First-principles data

With r²SCAN+rVV10, we obtain for ZrTe5 (Cmcm, No. 63) a percent a-axis strain at 1% volumetric strain of 0.15, an axial strain εb (%) at a volume strain of 1% of 0.64 and a percentage change in lattice constant c for a volume change of 1% of 0.20.